Computed values

When an ordered monolayer of the alcohol C18H38O (R-OH → RO* + H*, R = octadecyl, H* on a surface anion) on clean rutile GeO<sub>2</sub>(110) (3-molecule cell, 4.2 molecules/nm²) is calculated with rev-vdW-DF2 (remark: sensitive to the slab's thickness; protons moved, so the layer isn't quite the equation's product), the number of gauche bonds in the tails is 0 per cell, the mean number of bonds to the surface is 1 per molecule and the mean bond length from the molecule's O to the surface's Ge is 1.97 Å.